First-principles data

diamond cubic elemental silicon (Fd3̄m, no. 227), Zn–In complex (ZnSi–InSi), charge 0, spin 1/2, about Cs symmetry, nucleus: Zn with 3 Si at 2.32 to 2.38 Å and 1 In at 2.89 Å, part of the defect, 2.38 Å from the atom with the most spin by HSE06 (remark: the cell is far too small for this state; the isotropic part lacks core polarization) → ⁶⁷Zn A-tensor principal value closest to zero 1.33 MHz, intermediate-magnitude principal value of the ⁶⁷Zn hyperfine tensor -20.2 MHz, zinc-67 hyperfine interaction along the principal axis of strongest coupling -24.0 MHz
Ru(0001) (clean surface), reaction Hf(NEtMe)4 → C12H31HfN4* + H* (by C-H scission; Hf(NEtMe)4 = tetrakis(ethylmethylamido)hafnium) at a full inhibitor layer of trimethoxy(propyl)silane (bound by Si(nPr)(OMe)3 → SiC6H15O3* + ½ H2; 1.9 per nm²), in-plane cell area 1.57 nm² by r2SCAN+rVV10 (remark: not checked against measurements; the inhibitors move aside, over an unknown barrier) → reaction energy to the adsorbed products, relative to the separated reactants -0.62 eV
freestanding (001)-oriented monoclinic HfO₂ (P21/c) thin film with a thickness of 2 cation layers, relaxed in-plane lattice parameters, as-cut surface areas, clean surfaces by one-shot HSE06 on r2SCAN+rVV10 orbitals and geometries (remark: not checked against measurements; the film left that phase as it relaxed, and what it became depends on the search) → surface excess energy per unit area relative to the parent crystal, averaged over both sides 0.753 J m-2, ΔE vs. bulk monoclinic (P21/c) 619.5 meV per cation
a free-standing (001) film of 6 cation layers cut from tetragonal (P42/nmc) ZrO2, indexed on a 3.6 × 3.6 × 5.2 Å cell, with 2 H2O taken up on each face per 26 Å² cell by r2SCAN+rVV10 (remark: not checked against measurements; the film left that phase as it relaxed, and what it became depends on the search) → layer-averaged bond length for cation layer 1 (layer 1 outermost, both faces averaged) 2.131 Å, layer-averaged bond length for cation layer 2 (layer 1 outermost, both faces averaged) 2.123 Å, layer-averaged bond length for cation layer 3 (layer 1 outermost, both faces averaged) 2.125 Å
NbF* + * → Nb* + F* on Si-terminated NbSi₂(101̄2), with * a surface site by rev-vdW-DF2 (remark: the saddle has no imaginary mode on a rigid slab; an earlier saddle may be higher) → breaking Nb-F bond distance at the TS 2.82 Å, Bader charge on the adsorbate in the transition state (net) -0.19 e, ZPE correction to the forward barrier -0.01 eV
TiN (Fm-3m), Fe migration by the vacancy mechanism, on Ti's site, paired with a vacancy of Ti by optB86b-vdW on r2SCAN geometries (remark: not checked against measurements; activation energies built on it missed their lab check) → barrier to long-range 3D migration 3.04 eV, highest saddle-point energy for solute jumps, relative to the most stable solute–vacancy pair 1.47 eV
a-Si₃N₄ with 4.3 NH₂/nm² and 4.3 NH/nm², reaction [C2H3O2]* + HfCp(NMe2)3 → NMe2* + [C2H3O2]Hf(C5H5)(NMe2)2 (HfCp(NMe2)3 = (cyclopentadienyl)tris(dimethylamido)hafnium) at a full inhibitor layer of acetic acid (bound by AcOH + NH2* → C2H3O2* + NH3; 4.3 per nm²), less one molecule per cell,, in-plane cell area 1.16 nm² by optB88-vdW//r2SCAN+rVV10 (remark: not checked against measurements; its edge-sharing tetrahedra may be unusually reactive; one patch of a glass that a learned potential made; the slab has a lower form) → reaction energy to the adsorbed products, relative to the separated reactants -1.05 eV
splitting of CH₃C(O)CHC(CH₂)O* into co-products CH₃C(CH)O* and CH₂CO* on the (111) face of copper by RPBE//rev-vdW-DF2 (remark: not checked against measurements) → reaction energy at infinite separation of the adsorbed species 0.72 eV
TiSi (Pnma), free-standing 0.76 nm diameter [100] nanowire, 20 atoms per repeat, as Ti10Si10 by PBEsol on rescaled r2SCAN geometries (remark: functionals differ widely on its moments) → electronic DOS per atom at the Fermi energy (smearing applied, Fermi energy in the bandgap) 0.644 states/(eV atom)
bilayer of α-In2Se3-type In2S3 (fourfold side up) on α-In2Se3-type In2S3 (fourfold side down) in AbBcA AcBbA stacking, stacking notation starts at the bottom, capitals mark anions by rev-vdW-DF2 (remark: not checked against measurements; a layer's own planes slip at some shifts, so it may keep its form only by symmetry; sensitive to the choice of valence shells) → energy measured from that of the AbBcA BaCcB stacking sequence 98.13 meV per unit cell, vertical separation between the closest atomic planes of neighboring layers 3.692 Å
Si-substituted HfO₂ (monoclinic, P21/c) with a Si cation fraction of 6.25%, ε_xx = ε_yy = -1% referred to the polar phase's (111) plane, this phase's own lowest-energy orientation, one SQS realization, Hf₃₀Si₂O₆₄ by HSE06 on r2SCAN+rVV10 geometries (remark: not checked against measurements; the monoclinic phase is strongly distorted) → relative energy (polar Pca2_1 film = 0) -40.0 meV per formula unit
MoH2Cp2 adsorbed on Mo(110) precovered with 11.4 O per nm², 1.75 nm² cell by rev-vdW-DF2 (remark: this method missed its lab check on clean surfaces; an adsorbed state may be short-lived; it may split as it lands; the layer has a lower arrangement that the search missed; it binds differently on the clean surface) → adsorption energy difference from the bare surface (positive if weaker) 0.99 eV
cleavage of hydrogen from surface-bound CHOH, with COH and H both staying adsorbed, on Al₃Ta(110) terminated by aluminum by r2SCAN+rVV10//rev-vdW-DF2 (remark: not checked against measurements) → reaction energy at infinite separation of the adsorbed species 0.82 eV
methylated a-SiO₂ slab modeling SiOCH, bearing 2.8 Si-CH₃ groups and 1.4 OH groups per nm², full inhibitor layer of hexafluoroacetylacetone (enol) (bound by Hhfac + OH* → C5HO2F6* + H2O), 0.7 molecules per nm² in a 1.45 nm² surface cell by r2SCAN+rVV10 (remark: another form might fill its gaps; one patch of a glass that a learned potential made; the slab may have a lower form; this layer may not form) → mean oxygen-silicon bond length to the surface 1.65 Å, mean q_B of the largest adsorbed fragment of each molecule -0.88 e, change in the cell's dipole moment from the uninhibited surface (positive if its positive end points outward) -0.20 e Å
gaseous W(SiHCl2)F5 by ωB97X-D3(BJ) → permanent dipole moment 1.29 D
the gas-phase dissociative electron attachment e⁻ + HfHF2 → HfF2 + H⁻ by B2GP-PLYP-D3(BJ)//ωB97X-D3(BJ) (remark: not checked against measurements; the spin-orbit correction may lower a closed shell slightly too much) → thermochemical threshold at 0 K 2.38 eV
Ca-Si co-doped wurtzite AlN with 16.7% Ca and 16.7% Si on the cation sites, single-domain (0001) epitaxial film, -2% biaxial strain, alloy modeled by one Al₃₂Ca₈Si₈N₄₈ SQS by LDA (remark: not checked against measurements) → piezoelectric modulus e31 -0.75 C m⁻², piezoelectric modulus e15 -0.56 C m⁻², piezoelectric stress constant e31,f of a clamped thin film -1.08 C m⁻²
thermal atomic layer deposition of Al₃Ti on the aluminum-terminated (110) surface of Al₃Ti from Ti(CH₃CH(CH₃)O)4, AlI₃ and H₂ pulsed in that order, doses: 10 Pa for 2 s then 100 Pa for 10 s then 100 Pa for 10 s, with 5 s purges by a mean-field microkinetic model on optB88-vdW//rev-vdW-DF2 (worse than guessing on published processes) (remark: this model missed its lab check; the model has no sink for the precursor's carbon, so any that stays limits growth; saturation is unsure, as dense layers rebuild the surface; no growth of Al3Ti, with solid TiC favoured; that may be false, as this functional puts deposition too far uphill; not yet steady) → net Al gain per ALD cycle at a substrate temperature of 100 °C -0.0086 atoms/nm², net Ti gain per ALD cycle at a substrate temperature of 100 °C 0.024 atoms/nm²
bare rutile-phase SnO₂(110) slab, top Sn atom (originally bonded to 5 O) carrying 2 Me2amd (the surface has 2 H on its O atoms; Me2amd = N,N'-dimethylacetamidinate), 1.29 nm² slab cell by r2SCAN+rVV10 (remark: a state may be metastable; sensitive to the slab's thickness) → Bader partial charge on the tin atom 2.52 e, total Bader charge of the ligands -1.03 e, outward movement of the Sn atom 0.65 Å, shortest Sn–surface bond length 2.04 Å, number of remaining Sn–surface bonds 5
CO₂ on Al/Co-terminated CoAl(110) by rev-vdW-DF2 (remark: this method missed its lab check) → E_ad (negative = bound) -0.89 eV, E_form (ref. H₂O(g), CH₄(g), H₂(g)) 1.09 eV
Ta(HCl)(NH₂)Cl₂ on N-terminated ε-TaN(101̄1) by rev-vdW-DF2 (remark: some starts fell apart, so it may be short-lived) → Bader net charge Q_ads -0.52 e, Δφ on adsorption at 1.12 nm² per adsorbate -0.48 eV, harmonic ν_max of the adsorbate 3422 cm⁻¹
rock-salt magnesium monoxide, interstitial Ni (Niᵢ), 1 × 10²⁰ neutral defects per cubic centimeter by r2SCAN + T-matrix and Boltzmann transport (remark: this method missed its lab check; rough, as an atom is too loosely held to be harmonic) → relative decrease in lattice thermal conductivity κ_L at 300 K 42 %, defect contribution to the thermal resistivity at 300 K 13 m K/kW
pristine (001) facet of C54-type TiSi₂, surface Si atom (bonded to H, 2 Si and 4 Ti; level with the adsorbate-free surface's top heavy atom) beside adsorbed atomic H, adsorption density 0.64 nm⁻² by r2SCAN ΔSCF on r2SCAN+rVV10 geometries (remark: its lab check passed, but had no case like this; the thin slab distorts; the surface is metastable, as it has a lower form) → Si 2p3/2 core-level binding energy relative to E_F (calibrated against one experimental peak) 99.49 eV, Si 2p3/2 core-level shift with respect to the substrate line 0.51 eV, initial-state contribution to the Si 2p3/2 core-level shift relative to the substrate peak 0.59 eV, final-state contribution to the Si 2p3/2 core-level shift relative to the substrate peak -0.08 eV
H₃PO₄-mediated Ti–O bond scission in the TiO₂ model cluster TiF₃-OTi(OH)₃ in water, 3 additional explicit H₂O, etchant at 1 mol L⁻¹, path starting with binding of the new group at the metal center by ωB97M-V/C-PCM//B3LYP-D4 (remark: this method missed its lab check; the metal has fewer neighbors than in many solids, so may react far more easily than its film; the metal may hold too few waters; ωB97M-V's barriers on metals are below measured ones; forms with a further bridge, which can be much lower, were left out) → Gibbs free energy barrier at 25 °C (largest rise from the reactants or any preceding minimum) 44.2 kJ/mol, log10 of the Eyring rate constant per bond (s⁻¹) at 25 °C and 1 M etchant 5.0
HF-assisted hydrolysis of the Si–F bond in SiH₃-F in aqueous solution, microsolvated by 3 extra waters, 1 mol/L etchant, associative route by r2SCAN-D4/SMD//B3LYP-D4 (remark: this method missed its lab check; the change with temperature is unreliable) → log10 of the Eyring rate constant per bond (s⁻¹) at 80 °C and 1 M etchant 3.1
H out-diffusion at the Si-terminated tetragonal MoSi₂(112) surface, the most weakly bound atom of an adsorbed layer of 9.7 H atoms/nm² (8 per cell), with the others left on the surface, from its most stable site up to 2.15 Å deep to that on the surface, no tunneling by r2SCAN+rVV10 + harmonic transition-state theory on rescaled rev-vdW-DF2 geometries and vibrations (remark: not checked against measurements) → decimal logarithm of the rate constant k in reciprocal seconds at 200 °C 8.8, decimal logarithm of the rate constant k in reciprocal seconds at 300 °C 9.6, decimal logarithm of the rate constant k in reciprocal seconds at 400 °C 10.2
H-transfer step from adsorbed CH₂C(CH₂)OH to the Ir(111) surface, CH₂C(CH₂)OH* → CH₂C(CH₂)O* + H* by r2SCAN+rVV10//rev-vdW-DF2 (remark: the same calculation in rev-vdW-DF2 missed its lab check) → forward barrier E_a,fwd, referenced to the adsorbed reactant 0.41 eV
a-InGaZnO₄ cooled at a rate of 3 × 10¹² K/s, O atom (bonded to 2 Ga and 1 Zn; 3.92 Å from the defect) at an O vacancy holding one H (charge +1; as H on metal; the missing O was bonded to 2 In and 1 Zn; nearest metals Zn at 2.1 Å, In at 2.1 Å, In at 2.1 Å, Ga at 3.0 Å and Zn at 3.5 Å) by r2SCAN (remark: not checked against measurements; a learned potential made the glass; without the cell's charged background, about 0.2 eV higher per unit of positive charge; with the core hole its sign may differ) → O 1s XPS binding energy shift (initial-state approximation) referenced to the mean of all O sites in the defect-free film -0.20 eV, initial-state contribution to the O 1s binding energy shift, referenced to the same atom with no defect present 0.14 eV
amorphous In-Ga-Zn oxide (In:Ga:Zn = 1:2:1), O atom (of those within 4 Å) whose 1s level changes most at an O vacancy holding one H (charge -1; with two electrons trapped on metals) by r2SCAN (remark: such values missed their lab check; a learned potential made the glass; some sites may ionize in a larger cell; some sites aren't minima in HSE06; some sites include a lasting rearrangement of the glass; most sites are probably less stable than at charge +1) → mean absolute nuclear quadrupole coupling constant C_Q of oxygen-17 across 12 sites 4.10 MHz, min abs(C_Q) of ¹⁷O over 12 sites 2.06 MHz, largest absolute ¹⁷O quadrupole coupling constant C_Q among 12 sites 5.62 MHz, ¹⁷O NQCC (C_Q) magnitude scatter (1σ, N = 12 sites) 1.12 MHz
W(110) (clean surface), tetrakis(dimethylamido)hafnium adsorbed on a full inhibitor layer of trimethylamine (bound by NMe3 → C3H8N* + ½ H2; 3.4 per nm²), less one molecule per cell,, in-plane cell area 1.48 nm² by rev-vdW-DF2//r2SCAN+rVV10 (remark: not checked against measurements) → non-dissociative adsorption energy (negative if bound) -0.73 eV
gas-phase reaction ReI4 → ReI3 + I by PBE0-D3(BJ) (remark: a ground state's spin is unsure) → bond strength as the dissociation enthalpy at T = 298 K 206.7 kJ/mol, entropy of reaction, ΔS_rxn (T = 298 K, P = 1 bar) 143 J/(mol K)
amorphous GeS₂ network, one H2 molecule, most favorable site in one cell, center to nearest glass atom 3.12 Å before insertion, shortest contact after insertion 2.98 Å for H–S, no thermal motion by r2SCAN+rVV10 (remark: a learned potential made the glass) → highest harmonic vibrational wavenumber of the guest in the rigid glass 4310 cm⁻¹, 2nd largest harmonic wavenumber of the guest species with the host immobilized 300 cm⁻¹, ω_harm of the guest (3rd highest mode, fixed host) 250 cm⁻¹, ω_harm of the guest (4th highest mode, fixed host) 230 cm⁻¹, ω_harm of the guest (5th highest mode, fixed host) 230 cm⁻¹, ω_harm of the guest (6th highest mode, fixed host) 190 cm⁻¹